Computed values

clean GaN(0001)-(2×2) with Ga adatoms, reaction B(C2H5)3(g) → B(C2H5)2* + C2H5* (dissociative adsorption; B(C2H5)2 goes to the Ga adatom and C2H5 to the Ga rest atom) at an adatom and the nearest rest atom (bare Ga and bare Ga), 1.05 nm² surface cell; r²SCAN+rVV10; d_B-Ga (new bond, final state) 2.15 Å; d_C-Ga (new bond, final state) 2.01 Å